An O atom (bonded to H and C; donating an H bond to O) of intact adsorbed HCOOH on hydroxylated (001) surface of monoclinic HfO2 with 7.6 bridging OH groups per nm² (adsorbate coverage of 0.95 per nm²) was studied in r2SCAN+rVV10 (remark: at best metastable, as a reacted form is lower), where its r(O-H) equals 1.04 Å, its r(O-C) equals 1.29 Å, its H···acceptor distance of the hydrogen bond donated to O equals 1.50 Å and its vertical distance above the highest heavy atom of the adsorbate-free surface equals 2.3 Å.